Calculated properties

orthorhombic NiLaSi2 (Cmmm) | DFT-r2SCAN | magnitude of CQ(Ni): 8.12 MHz | highest nuclear quadrupole resonance frequency of nickel: 4.07 MHz
rhombohedral Rb4GeBr6 (R-3c) | r2SCAN+rVV10 | magnitude of CQ(Br): 106 MHz | highest nuclear quadrupole resonance frequency of bromine: 53.4 MHz
TiVCAs (P63mc) | DFT-r2SCAN | magnitude of CQ(V): 1.07 MHz | highest nuclear quadrupole resonance frequency of vanadium: 0.230 MHz | principal EFG component Vzz at the C site: 0.18 ×10²¹ V/m² | asymmetry parameter η of the C EFG tensor: 0.00 | principal EFG component Vzz at the As site: -10.3 ×10²¹ V/m² | asymmetry parameter η of the As EFG tensor: 0.00
orthorhombic Al2IrMg (Cmcm) | DFT-r2SCAN | magnitude of CQ(Al): 9.45 MHz | highest nuclear quadrupole resonance frequency of aluminum: 2.78 MHz
orthorhombic RhNiCrMo (Pmmm) | DFT-r2SCAN | magnitude of CQ(Cr): 4.91 MHz | highest nuclear quadrupole resonance frequency of chromium: 2.58 MHz | principal EFG component Vzz at the Ni site: 0.65 ×10²¹ V/m² | asymmetry parameter η of the Ni EFG tensor: 0.59 | magnitude of CQ(Ni): 2.53 MHz | highest nuclear quadrupole resonance frequency of nickel: 1.34 MHz
monoclinic Cr2ScNa3O6 (C2/m) | r2SCAN+U | magnitude of CQ(Cr): 1.35 MHz | highest nuclear quadrupole resonance frequency of chromium: 0.683 MHz
cubic CrRb2F6 (Fm-3m) | r2SCAN+U | magnitude of CQ(Cr): 40.0 MHz | highest nuclear quadrupole resonance frequency of chromium: 20.0 MHz | principal EFG component Vzz at the F site: 8.63 ×10²¹ V/m² | asymmetry parameter η of the F EFG tensor: 0.45
orthorhombic InPd2Mg (Cmcm) | DFT-r2SCAN | magnitude of CQ(Pd): 19.6 MHz | highest nuclear quadrupole resonance frequency of palladium: 5.18 MHz | principal EFG component Vzz at the In site: 1.87 ×10²¹ V/m² | asymmetry parameter η of the In EFG tensor: 0.40 | magnitude of CQ(In): 34.9 MHz | highest nuclear quadrupole resonance frequency of indium: 5.74 MHz
tetragonal C14H18Cl2HgN2 (P-4b2) | r2SCAN+rVV10 | magnitude of CQ(Cl): 11.6 MHz | highest nuclear quadrupole resonance frequency of chlorine: 5.82 MHz
monoclinic SnRbCsSe2S (C2/m) | r2SCAN+rVV10 | magnitude of CQ(S): 21.5 MHz | highest nuclear quadrupole resonance frequency of sulfur: 11.1 MHz
monoclinic USc2Rb2S6 (C2/m) | r2SCAN+rVV10 | magnitude of CQ(Sc): 2.80 MHz | highest nuclear quadrupole resonance frequency of scandium: 0.597 MHz
tetragonal CoMnCr2 (P4mm) | DFT-r2SCAN | magnitude of CQ(Co): 9.45 MHz | highest nuclear quadrupole resonance frequency of cobalt: 2.03 MHz
La3AlGe (Fmmm) | DFT-r2SCAN | magnitude of CQ(Ge): 42.1 MHz | highest nuclear quadrupole resonance frequency of germanium: 7.00 MHz
CuRuF6 (P-1) | r2SCAN+U | magnitude of CQ(Ru): 166 MHz | highest nuclear quadrupole resonance frequency of ruthenium: 49.3 MHz
tetragonal FeTlFr2O4 (I-4) | r2SCAN+U | magnitude of CQ(O): 6.02 MHz | highest nuclear quadrupole resonance frequency of oxygen: 1.80 MHz
tetragonal Ni4CaSi2 (I4/mcm) | DFT-r2SCAN | magnitude of CQ(Ni): 16.0 MHz | highest nuclear quadrupole resonance frequency of nickel: 8.02 MHz | principal EFG component Vzz at the Si site: -2.47 ×10²¹ V/m² | asymmetry parameter η of the Si EFG tensor: 0.99